Simulation summary

| compound | space group | case | theory | longest Si–neighbour distance in the first coordination sphere [angstrom] | mean transverse normal strain [%] |
|---|---|---|---|---|---|
| C54 TiSi2 | Fddd, orthorhombic | +1.5% [010] uniaxial strain | DFT (PBEsol) | 2.792 | -0.096 |